DFT results

Q: What does HSE06+D3 give for BaCu2Te2 (No. 62)?
A: The formation energy is -0.96 eV per atom.

Task: estimate the HSE06, as a correction to r²SCAN+rVV10 result for K3SbTe3(11-20) (No. 160).
Answer: HSE06-calculated ionization energy (IE) 3.51 eV and E_vac − E_CBM (HSE06, most stable face) 2.06 eV

Task: estimate the DFT-r2SCAN result for LiMg2AlO4 (No. 65).
Answer: volume 8.7 Å^3/atom

Task: estimate the DFT-r2SCAN result for Ru4Pt3(0001) (No. 166) (remark: on (0001), next to Pt).
Answer: r2SCAN H2(g) dissociative chemisorption barrier 0.17 eV, H2 dissociation TS energy (r2SCAN) 0.17 eV and r2SCAN energy of H2 fragments coadsorbed on neighboring sites -0.27 eV

Task: estimate the DFT-r2SCAN result for ilmenite NaSbO3 (No. 148) (no spin).
Answer: formation energy -1.79 eV per atom

Q: What does DFT-r2SCAN give for InAl3As4 (Pmn21)?
A: The volume is 24.1 Å^3/atom.

Q: What does DFT-HSE06 give for cubic perovskite EuTiO3?
A: The calculated band gap Eg is 0.62 eV.

Q: What does DFT-r2SCAN give for ZnBeO2 (Pmc21)?
A: The magnetic moment is 0.00 Bohr magnetons per atom.

Q: What does r²SCAN+U give for PbVO4 (No. 15)?
A: The formation energy is -1.90 eV per atom.

Task: estimate the DFT-r2SCAN result for the (110) surface of PaVO5 (Pbcm).
Answer: surface energy γ 0.97 J/m^2

Q: What does r²SCAN+rVV10 give for Rb2Ge2S5 (C2/c)?
A: The formation energy is -0.92 eV per atom.

Task: estimate the DFT-r2SCAN result for Sc7Pd40Sn8Si (No. 139).
Answer: bulk elastic modulus 146 GPa